Calculated properties

O vacancy near the interface of SiO2 on Si(001) under 1.5% biaxial tension, 2.7 Å into the amorphous SiO2 from interface 1, at a site bonded to 2 Si; TASK (remark: one site in one model; one charge is only metastable; the same calculation in HSE06 missed its lab check); Fermi energy relative to the Si VBM at which charge states +1 and 0 are equally stable -3.65 eV